Calculated properties

## HfAg3 (space group Pm-3m)
DFT-PBE results
calculated band gap: 0.00 eV

## BiSbTe3, two-dimensional structure
MACE-MPA-0+D3(BJ) (machine-learned potential) results
lowest optical phonon at the zone centre (negative if imaginary): 43.75 cm⁻¹

## Tl2O, sheet, +1.5% biaxial strain in its plane
HSE06@PBE results
ionization energy: 5.32 eV

## trigonal Al5InSb6 (space group #157), (0001) plane strained biaxially by -1%
DFT (LDA) results
strain normal to the (0001) plane: 0.518 %